First-principles data

When Ca2LaAlN (No. 65) is calculated with PBEsol, the density of states within about 0.4 eV of the Fermi level is 0.807 states/eV per atom. When CaAuZn2 (No. 63) is calculated with PBEsol, the calculated band gap is 0.00 eV. When MgZrRuRh (No. 99) is calculated with HSE06, the density of states within about 0.4 eV of the Fermi level is 0.332 states/eV per atom. When Sb substituting for Ge in A15 Mo3Ge (Pm-3n) (1 in 8) is calculated with r2SCAN, the substitution energy is 1.13 eV.